Simulation summary

Crystal  Symmetry  Case  Theory  Remark  Electron band mass [m_0]
AlCsSe₂  No. 15  -  SCAN  -  0.28
HfSnO4  P-4m2  at 3 GPa  GGA-PBEsol  -  0.29
Mg3Cd2HgSe6  P3m1  at 4 GPa  SCAN  -  0.14
tetragonal urea (CH₄N₂O)  -  at 2 GPa  r2SCAN+D3(BJ)  -  0.76
NaAs₃O₄I₂  No. 38  -  HSE  -  0.33
CS14  R-3m  at 1.5 GPa  DFT-LDA  -  0.56
AlGa₄InP₆  No. 25  -  r²SCAN  doubtful  0.32
NaKSe  No. 129  -  GGA-PBEsol  -  0.24
K₃TeO₃F₃  No. 146  -1.5% biaxial strain in the (0001) plane  GGA-PBEsol  -  0.77
n-butane (C₄H₁₀)  -  at 1 GPa  GGA-PBEsol  -  1.88
C₅H₄O₃  No. 14  at 4 GPa  HSE06+D3  doubtful  2.22
Al₄B₃P₇  No. 44  -  r2SCAN+rVV10  -  0.35
BiMgKI₆  No. 149  +1% biaxial strain in the (0001) plane  GGA-PBEsol  -  0.91
C₄H₁₂Ag₂N₄O₈Pt  No. 14  at 0.5 GPa  rVV10  -  1.73
Co2V2O7  C2/c  -  HSE  doubtful  2.46
Sr2SiCN4  C2/m  -1.6% biaxial strain in the (001) plane  r²SCAN  -  0.59
SnC₂N₂Se₂  No. 2  -  LAK  -  1.15
InGaO3  P61  -  GGA-PBEsol  -  0.32
ZnCd₂S₂Se  No. 156  at 3 GPa  GGA-PBEsol  -  0.10
BiOsBa₂O₆  No. 148  -  r²SCAN  -  0.57
AgCd2AlSe4  Cm  -  mTASK  -  0.20
PbZnTe2  R3m  -2% biaxial strain in the (0001) plane  rSCAN  -  0.35
POCl3  Pmn21  -  HSE06+D3  -  1.20
Ti₃Si₄C₇  No. 160  -  r²SCAN  doubtful  0.80
anatase-type zirconium oxide  No. 141  -  optB88-vdW  -  0.62
strontium lanthanum gallate  No. 107  on the lattice of SrLaAlO4  HSE  -  0.56
C₅N₄  No. 161  +3% biaxial strain in the (11-20) plane  PBEsol+D3(BJ)  doubtful  5.01
ZnSrGeSe₄  No. 40  -  GLLB-SC  -  0.45
HfAlLaO₅  No. 15  -  GGA-PBEsol  -  0.63
scandium oxide bromide  No. 59  -  r2SCAN+rVV10+SOC  doubtful  1.61
C16H11IS  P1  -  r2SCAN+D3(BJ)  -  3.15
C₂₀H₈N₂S₄  No. 4  at 6 GPa  DFT-LDA  -  5.29